## Ba2SrAg (P4mm)
r²SCAN results
minimum Sr–Ag interatomic distance: 3.40 Å
minimum Ba–Ag interatomic distance: 3.54 Å
minimum Ba–Ba interatomic distance: 4.11 Å

## ScZrCoZn (F-43m, #216)
r²SCAN results
minimum Sc–Co interatomic distance: 2.82 Å
minimum Sc–Zn interatomic distance: 2.82 Å
minimum Zr–Co interatomic distance: 2.82 Å

## Mg2PdBi (Pmma, #51)
r²SCAN results
minimum Mg–Pd interatomic distance: 2.74 Å
minimum Bi–Bi interatomic distance: 3.10 Å

## Ho2Fe2Si2C (C2/m, #12)
r²SCAN results
minimum Fe–C interatomic distance: 1.79 Å
minimum Fe–Si interatomic distance: 2.29 Å
minimum Ho–C interatomic distance: 2.55 Å

## Hf6CuP2 (P-62m)
r²SCAN results
minimum Hf–Cu interatomic distance: 2.57 Å
minimum Hf–P interatomic distance: 2.74 Å

## Sc6FeIn2 (P-62m)
r²SCAN results
minimum Sc–Fe interatomic distance: 2.63 Å
minimum Sc–In interatomic distance: 3.07 Å

## Y3FeCo6Ni2 (R-3m, #166)
r²SCAN results
minimum Co–Ni interatomic distance: 2.44 Å
minimum Fe–Co interatomic distance: 2.53 Å
minimum Y–Co interatomic distance: 2.86 Å
minimum Y–Ni interatomic distance: 2.88 Å

## CrMn2Ir (P4/mmm, #123)
r²SCAN results
minimum Cr–Mn interatomic distance: 2.64 Å
minimum Mn–Ir interatomic distance: 2.64 Å

## Tl3ErBi2Se6 (C2/m, #12)
r²SCAN+rVV10 results
minimum Er–Se interatomic distance: 2.85 Å
minimum Bi–Se interatomic distance: 2.94 Å
minimum Tl–Se interatomic distance: 3.24 Å

## C4H8N6 (P21/c, #14)
r²SCAN+rVV10 results
minimum H–N interatomic distance: 1.02 Å
minimum C–H interatomic distance: 1.09 Å
minimum N–N interatomic distance: 1.28 Å
minimum C–N interatomic distance: 1.29 Å

## La2Mg4RhIr (Amm2)
r²SCAN results
minimum Mg–Rh interatomic distance: 2.74 Å
minimum La–Rh interatomic distance: 2.76 Å
minimum Mg–Ir interatomic distance: 2.77 Å
minimum La–Ir interatomic distance: 2.94 Å

## Ba3Ti2O6 (I4/mmm, #139)
r²SCAN+U results
minimum Ti–O interatomic distance: 1.91 Å
minimum Ba–O interatomic distance: 2.78 Å

## Tl3MnCr2S6 (C2/m, #12)
r²SCAN results
minimum Cr–S interatomic distance: 2.44 Å
minimum Mn–S interatomic distance: 2.44 Å
minimum Tl–S interatomic distance: 3.15 Å

## Ba2Sr3Si7 (P-62m)
r²SCAN results
minimum Si–Si interatomic distance: 2.43 Å
minimum Sr–Si interatomic distance: 3.20 Å
minimum Ba–Si interatomic distance: 3.55 Å

## Rb3NaZn2H8 (P-3m1, #164)
r²SCAN results
minimum Zn–H interatomic distance: 1.61 Å
minimum Na–H interatomic distance: 2.33 Å
minimum Rb–H interatomic distance: 2.78 Å

## SrCu2Se2 (Pnma, #62)
r²SCAN results
minimum Cu–Se interatomic distance: 2.44 Å
minimum Sr–Se interatomic distance: 3.06 Å